Calculations on the gas-phase dissociative electron attachment e⁻ + Zr(OEt)2 → Zr(OEt) + OEt⁻ with ωB97M-V//ωB97X-D3(BJ) (remark: not checked against measurements; a ground state's spin is unsure; spin-contaminated) yield a thermochemical threshold at 0 K of 3.28 eV.
With B2GP-PLYP-D3(BJ)//ωB97X-D3(BJ), we obtain for the gas-phase ion-pair formation e⁻ + guan → (CH3)2CHNC(N(CH3)2)NC(CH3)2⁺ + H⁻ + e⁻ (parent molecule: the neutral radical of the N,N'-diisopropyl-2-dimethylamidoguanidinato ligand) (remark: not checked against measurements) a thermochemical threshold at 0 K of 7.63 eV.
Calculations on dissociative ionization of gaseous CHF₂CF₂CH₂F by electron impact to give CH₂FCF₂ + CHF₂⁺ + 2 e⁻ (parent molecule: 1,1,2,2,3-pentafluoropropane) with r2SCAN-D4//ωB97X-D3(BJ) yield a thermochemical threshold at 0 K of 12.39 eV.
Calculations on the gas-phase electron-impact dissociative ionization PO₂H + e⁻ → H⁺ + PO₂ + 2e⁻ with r2SCAN-D4//ωB97X-D3(BJ) (remark: not checked against measurements) yield a thermochemical threshold at 0 K of 16.86 eV.
Calculations on the gas-phase dissociative electron attachment e⁻ + Se(SiH3)2 → Se(SiH3)⁻ + SiH3 with CCSD(T)//ωB97X-D3(BJ) (remark: not checked against measurements) yield a thermochemical threshold at 0 K of 0.58 eV.
With ωB97M-V//ωB97X-D3(BJ), we obtain for the gas-phase dissociative ionization e⁻ + Mo(NCMe)2 → Mo(NCMe)⁺ (rearranged) + MeCN + 2 e⁻ (NCMe: acetonitrile) (remark: not checked against measurements) a thermochemical threshold at 0 K of 5.87 eV.
Calculations on dissociative electron attachment to gas-phase GaBr producing Ga⁻ and Br with B2GP-PLYP-D3(BJ)//ωB97X-D3(BJ) (remark: not checked against measurements; an atom's spin-orbit lowering may be too small) yield a thermochemical threshold at 0 K of 4.01 eV.
With ωB97M-V//ωB97X-D3(BJ), we obtain for the gas-phase dissociative ionization e⁻ + FeCpEt(CO) → FeEt(CO) + Cp⁺ + 2 e⁻ (remark: not checked against measurements; a ground state's spin is unsure) a thermochemical threshold at 0 K of 11.45 eV.
With PBE0-D3(BJ)//ωB97X-D3(BJ), we obtain for the gas-phase dissociative ionization e⁻ + NEtMe2 → (CH3)2NCHCH3⁺ + H + 2 e⁻ (parent molecule: ethyldimethylamine) a thermochemical threshold at 0 K of 8.85 eV.
Calculations on the gas-phase dipolar dissociation e⁻ + InOF → InO⁺ (ion–neutral complex) + F⁻ + e⁻ with CCSD(T)//ωB97X-D3(BJ) (remark: not checked against measurements) yield a thermochemical threshold at 0 K of 9.62 eV.
Calculations on the gas-phase dissociative ionization e⁻ + TeH(NMe2) → Te(NMe2)⁺ + H + 2 e⁻ with PBE0-D3(BJ)//ωB97X-D3(BJ) (remark: not checked against measurements) yield a thermochemical threshold at 0 K of 9.91 eV.
Calculations on the reaction TiF₃(g) + e⁻ → TiF₂⁻(g) + F(g) with CCSD(T)//ωB97X-D3(BJ) (remark: not checked against measurements) yield a thermochemical threshold at 0 K of 5.37 eV.